First-principles data

At the r2SCAN molecular dynamics level, the recoil ejection of SiH from the surface of 4H-SiC(0001) with one H on each top Si atom (kick 25° from the outward normal at a random open azimuth to the group SiH as a whole, which has 3 Si-C bonds to the surface and whose Si lies 1.49 Å below the highest atom, 0.98 nm² cell at 0 K, one trajectory after a recoil of 14.91 eV) shows a force pulling the SiH fragment back toward the surface at 83.75 fs of 0.38 eV/Å and a force pulling the SiH fragment back toward the surface at 103.76 fs of 0.06 eV/Å.